Simulation summary

compound	symmetry	functional	effective density of valence states at 300 K [per cm³]	distance to the next valence band of its spin [eV]	distance to the valence top of the other spin [eV]
V2OF5	P1, no. 1	r2SCAN+U	5.4e+20	0.03	2.77
KLiNpBr5	C2/c, no. 15	r2SCAN+rVV10	2.2e+20	0.00	2.11
NaGdAs2O7	C2	r2SCAN meta-GGA	2e+20	0.04	0.10
CoPdF6	R-3, no. 148	r2SCAN+U	1.6e+21	0.00	0.62
C10H10CuN2O6P2	P-1, no. 2	r2SCAN+rVV10	4.3e+20	0.01	0.16
CaNi(SeO4)2	R-3	r2SCAN+U	3.7e+20	0.07	0.21
Mg30NiMnO32	P4/mmm	r2SCAN+U	4.6e+20	0.00	1.37
VO(H2PO2)2·H2O	C2/c, no. 15	r2SCAN+U+rVV10	8.6e+20	0.00	1.54
Ba(O2)F	Cm, no. 8	r2SCAN meta-GGA	4.4e+20	2.96	0.53
CsPu2O8	P1, no. 1	r2SCAN meta-GGA	2.1e+21	0.23	0.12
SnW3(PO4)6	P1, no. 1	r2SCAN+U	8e+20	0.03	2.16
Na2CdUS4	P2/m, no. 10	r2SCAN meta-GGA	2.9e+20	0.39	1.43
BaCmCl5	C2/c	r2SCAN+rVV10	2.9e+19	0.31	0.22
CaCu3Ga2Ru2O12	Pn-3, no. 201	r2SCAN meta-GGA	4e+19	0.00	0.09
Mg2Cr2O7	P-1, no. 2	r2SCAN+U	5.5e+20	0.05	1.54
RbNaHgF6	P312, no. 149	r2SCAN meta-GGA	1.9e+21	0.00	0.82